Calculated properties

We ran rev-vdW-DF2 on r2SCAN+rVV10 geometries on one NO molecule in a-SiO2 with a low mass density (at the minimum-energy site of one simulation cell, centre 3.17 Å from the closest atom of the guest-free glass, closest contact N···O = 2.97 Å) (remark: not checked against measurements; the glass is a bond-switching model; the search can miss sites where the gas takes an electron or reacts) and found that its solution energy (from the free gas, negative if bound) is -0.26 eV. We ran PBEsol on r2SCAN geometries on aluminum substituting for hafnium in HfC (Fm-3m, #225) (rich limits from the elemental reference phases or the onset of spontaneous vacancy formation, neglecting secondary compound phases) (remark: not checked against measurements) and found that its solution energy (Hf-rich, Al from bulk Al) is 3.24 eV and its solution energy (C-rich, Al from bulk Al) is 2.02 eV.